Calculated properties

HSE06@PBE predicts that trigonal In3Ga3P5As (P3m1, No. 156) (+2% [1-100] uniaxial strain, lateral dimensions fixed) has a calculated smallest direct gap of 1.151 eV.
PBEsol gives tetragonal Ca2TaO4 (I4/mmm, No. 139) a volume of 13.4 Å³ per atom.
BEEF-vdW gives monoclinic FeCu2Co2Pt4 (Cm, No. 8) (remark: doubtful: it includes the strain energy of another functional's geometry) an energy of formation of -0.08 eV per atom.
SevenNet-l3i5+D3(BJ) (machine-learned potential) gives monoclinic AuBi3O6 (P2/m, No. 10) a shear modulus (Hill average) of 25.81 GPa, a Young's modulus (Hill average) of 69.76 GPa, a Poisson's ratio (Hill average) of 0.352, a longitudinal speed of sound in a polycrystal of 3.364 km/s, a transverse speed of sound in a polycrystal of 1.609 km/s and an elastic Debye temperature of 216.9 K.
r2SCAN predicts that hexagonal Y3FeInS7 (P63, No. 173) has a volume of 20.9 Å³ per atom.
PBEsol gives rhombohedral NiCo2HfO6 (R3, No. 146) (ε_biax = +2.4% in the (0001) plane) (remark: doubtful) a calculated band gap of 0.33 eV.
PBEsol gives rhombohedral Sc4Co2NiZn (R-3m, No. 166) (uniaxial strain ∥ [1-100]: +4.5%) a volume of 15.7 Å³ per atom.
r2SCAN gives tetragonal ScFeGe (I4/mmm, No. 139) (FM spin arrangement) (remark: doubtful: it relaxed to a cell whose proportions differ from the given one's by over 8%) an energy of formation of -0.56 eV per atom.
LDA predicts that tetragonal La4CoBi2 (I4/mmm, No. 139) (remark: doubtful: it includes the strain energy of another functional's geometry) has an energy of formation of -0.68 eV per atom.
r2SCAN gives Nb5Ir7 (Pmm2) a longest distance from Ir to its first shell of neighbours of 2.922 Å.
rev-vdW-DF2+SOC gives orthorhombic Ce2PdPt5Al4 (Cmmm, No. 65) (at the lattice parameters of Ca2PdPt5Al4) (remark: doubtful) a density of states within about 0.4 eV of the Fermi level of 1.595 states/eV per atom.
MS1 gives trigonal SrBi2O6 (P-31m, No. 162) (+3% [11-20] uniaxial strain, lateral dimensions fixed) a median energy of the optical transitions of 6.681 eV, an energy relative to the unstrained cell of 6.715 meV/atom and a uniaxial stress, positive in tension of 4.750 GPa.
SCAN predicts that trigonal WPtS4 (P-3m1, No. 164) has a density of states within about 0.2 eV of the Fermi level of 0.183 states/eV per atom.
BEEF-vdW predicts that orthorhombic Cd2FeHgTe4 (Pmm2, No. 25) has a largest spin moment on one atom of 3.211 μB.
MS2 gives PbHg3Te4 (Amm2) (remark: doubtful: it includes the strain energy of another functional's geometry) an energy of formation of -0.10 eV per atom.
revTPSS gives trigonal HfSiC2 (P3m1, No. 156) (remark: doubtful) a mean electron mass of 0.76 electron masses.